Simulation summary

Ir(hfac)(CO)2* → Ir(CO)2* + hfac* on the Ir(100) surface, hfac: hexafluoroacetylacetonate / harmonic transition-state theory on rev-vdW-DF2 (remark: this method missed its lab check on barriers; the barrier may be too low, as DFT didn't follow the whole path; it probably has a faster way to split) / log10 of the forward rate constant in s⁻¹ (200 °C) 2.4 / log10 of the forward rate constant in s⁻¹ (300 °C) 4.3 / log10 of the forward rate constant in s⁻¹ (400 °C) 5.7 / log10 of the backward rate constant in s⁻¹ (300 °C, per site at unit coverages) -2.4 / log10 of the reaction probability per collision from the gas (300 °C) 0.0
the reaction Ru(cyclo[CH2CHCHCHCHCH])* → Ru* + cyclo[CH2CHCHCHCHCH]* on Al/Ru-terminated RuAl(110) / harmonic transition-state theory on optB88-vdW//rev-vdW-DF2 (remark: the same calculation in rev-vdW-DF2 missed its lab check on barriers; an adsorbate's ring lies on the surface, and has nearly left its metal; DFT didn't follow the whole path; further bonds break past the saddle) / log10 of the forward rate constant in s⁻¹ (200 °C) 0.5 / log10 of the forward rate constant in s⁻¹ (300 °C) 2.7 / log10 of the forward rate constant in s⁻¹ (400 °C) 4.3
the reaction MoH2(EtCp)2* → MoH2(EtCp)* + (EtCp)* on Mo(110) precovered with 9.1 H per nm², 1.75 nm² cell / harmonic transition-state theory on rev-vdW-DF2 (remark: this method missed its lab check on clean surfaces' barriers; an adsorbate's ring lies on the surface, and has nearly left its metal; only an estimate, as no saddle converged; may be too fast, as any rise to the separated fragments isn't counted) / log10 of the forward rate constant in s⁻¹ (200 °C) 7.0 / log10 of the forward rate constant in s⁻¹ (300 °C) 8.0 / log10 of the forward rate constant in s⁻¹ (400 °C) 8.7
reaction Co(acac)2* → Co(CH3C(O)CC(CH3)O)(acac)* + H* on Co/Si-terminated CoSi2(110), acac: acetylacetonate / harmonic transition-state theory on rev-vdW-DF2 (remark: this method missed its lab check on barriers) / log10 of the forward rate constant in s⁻¹ (200 °C) 2.1 / log10 of the forward rate constant in s⁻¹ (300 °C) 4.2 / log10 of the forward rate constant in s⁻¹ (400 °C) 5.6 / log10 of the backward rate constant in s⁻¹ (300 °C, per site at unit coverages) 7.3 / log10 of the reaction probability per collision from the gas (300 °C) 0.0
reaction Ru(cymene)(chd)* + O* → Ru(cyclo[CH2CHCHCHCHCH])(cymene)* + OH* on Ru(0001) precovered with 5.0 O per nm², 1.59 nm² cell, chd: 1,3-cyclohexadiene, cymene: p-cymene / harmonic transition-state theory on optB88-vdW//rev-vdW-DF2 (remark: the same calculation in rev-vdW-DF2 missed its lab check on clean surfaces' barriers; may be too fast, as any rise to the separated fragments isn't counted) / log10 of the forward rate constant in s⁻¹ (200 °C, per site at unit coverages) 1.7 / log10 of the forward rate constant in s⁻¹ (300 °C, per site at unit coverages) 3.8 / log10 of the forward rate constant in s⁻¹ (400 °C, per site at unit coverages) 5.2
reaction Al(CH3)2Cl* → Al(CH3)Cl* + CH3* on Al/Ni-terminated NiAl(110) precovered with 3.0 (EtCp) per nm², slab area 1.64 × 10⁻¹⁴ cm² per cell / harmonic transition-state theory on rev-vdW-DF2 (remark: this method missed its lab check on clean surfaces' barriers; it may split as it lands; may be too fast, as any rise to the separated fragments isn't counted) / log10 of the forward rate constant in s⁻¹ (200 °C) -4.9 / log10 of the forward rate constant in s⁻¹ (300 °C) -2.0 / log10 of the forward rate constant in s⁻¹ (400 °C) 0.1
elementary step Si3H8* → SiH3SiH2* + SiH3* on CoSi(100) (Co/Si termination) precovered with 3.4 CO per nm², slab area 1.17 × 10⁻¹⁴ cm² per cell / harmonic transition-state theory on rev-vdW-DF2 (remark: this method missed its lab check on clean surfaces' barriers; it may split as it lands; the barrier may be too low, as DFT didn't follow the whole path) / log10 of the forward rate constant in s⁻¹ (200 °C) 6.5 / log10 of the forward rate constant in s⁻¹ (300 °C) 7.7 / log10 of the forward rate constant in s⁻¹ (400 °C) 8.5
reaction Rh(acac)(cod)* + O* → Rh(CH3C(O)CHC(CH2)O)(cod)* + OH* on Rh(111) precovered with 5.1 O per nm², 1.57 nm² cell, acac: acetylacetonate, cod: 1,5-cyclooctadiene / harmonic transition-state theory on RPBE//rev-vdW-DF2 (remark: may be too fast, as any rise to the separated fragments isn't counted) / log10 of the forward rate constant in s⁻¹ (200 °C, per site at unit coverages) 6.3 / log10 of the forward rate constant in s⁻¹ (300 °C, per site at unit coverages) 7.4 / log10 of the forward rate constant in s⁻¹ (400 °C, per site at unit coverages) 8.2
MoCl4_ads → MoCl3_ads + Cl_ads on silicon-terminated Mo5Si3(110) / harmonic transition-state theory on optB88-vdW//rev-vdW-DF2 (remark: the same calculation in rev-vdW-DF2 missed its lab check on barriers; a bond is so stretched that an adsorbate may be little more than its pieces; the path may not begin at the reactant's pose; it probably has a faster way to split) / log10 of the forward rate constant in s⁻¹ (200 °C) 12.6 / log10 of the forward rate constant in s⁻¹ (300 °C) 12.6 / log10 of the forward rate constant in s⁻¹ (400 °C) 12.6
reaction AlH3(N(CH3)3)* → AlH2(N(CH3)3)* + H* on Al/Cu-terminated θ-CuAl2(101) / harmonic transition-state theory on RPBE//rev-vdW-DF2 (remark: a bond is so stretched that an adsorbate may be little more than its pieces; the path may not begin at the reactant's pose; it probably has a faster way to split) / log10 of the forward rate constant in s⁻¹ (200 °C) 11.1 / log10 of the forward rate constant in s⁻¹ (300 °C) 11.4 / log10 of the forward rate constant in s⁻¹ (400 °C) 11.7